DFT results

Within r²SCAN+rVV10, HfTi2O(130) surface (space group No. 65) is found to have an E_surf of 2.56 J m-2.
Within r²SCAN, NiSnP (space group Pbca) is found to have a ρ of 6.91 g/cc, an E_compound − E_competing phases of 42 meV per atom, a crystal binding energy relative to isolated atoms of 4.05 eV/atom and a total density of states (TDOS) at E_F of 0.07 per eV per atom.
Ga2Si2O7 (space group No. 14) was studied in an optimally tuned hybrid (PBE-based), where its short-range HFX fraction α_SR (tuned) equals 34.1 % and its spread of the Wannier function used for tuning equals 0.87 Å².
Pt2S3(001) surface (space group No. 59) was studied in r²SCAN, where its O adsorption energy (r2SCAN) equals 1.53 eV, its DFT-r2SCAN OH adsorption energy equals 1.93 eV and its difference in adsorption energy (O minus OH) at the r2SCAN level equals -0.40 eV.
Within an independent-particle absorption spectrum (r²SCAN, shifted to HSE06's gap), InGa2Te3 (space group C2/m) (gap: HSE06, wavelength: 589, thickness: 500) is found to have a calculated absorption onset relative to the band gap of 0.15 eV, a refractive index n (λ = 589 nm) of 3.49 and a birefringence Δn at 589 nm of 0.145.
FeAl31O48 (space group R3) was studied in r²SCAN, where its G equals 160 GPa and its Young's modulus equals 398 GPa.
Mg3Pt2Al (space group No. 227) was studied in r²SCAN, where its compression modulus equals 109 GPa.
Within r²SCAN, AgZn3InS5 (space group No. 4) (elements: metals) is found to have a lowest formation energy of an A_B + B_A antisite defect pair of 0.24 eV.
Within r²SCAN+U, Cu7MnCr8O32 (space group No. 2) (remark: the magnetic order is undecided) is found to have a magnetic moment of 0.00 μB/atom.
Within r²SCAN, the (010) surface of Sc3MgAl (space group Cmcm) (remark: on (010), C next to Sc, H to Mg and Sc) is found to have an energy of dissociatively adsorbed CH4 with adjacent fragments, using the r²SCAN functional of -0.91 eV.
Within r²SCAN, Ti4N (space group No. 12) is found to have a magnetic moment of 0.00 μB/atom.
Within r²SCAN, PrAgGe(10-13) surface (space group No. 186) is found to have an E_surf of 1.14 J m-2.
Na2HfSi2O7 (space group No. 2) was studied in HSE, where its calculated energy gap equals 6.63 eV.
InTi5N4 (space group No. 194) was studied in r²SCAN (remark: the magnetic order is undecided), where its magnetic moment equals 0.05 μB/atom.
Gd16Bi15SbO48 (space group R3) was studied in r²SCAN, where its G equals 35 GPa and its Young's modulus equals 90 GPa.
α-Mg3Bi2 (space group P-3m1) was studied in r²SCAN, where its volume per atom equals 27.9 Å³/atom.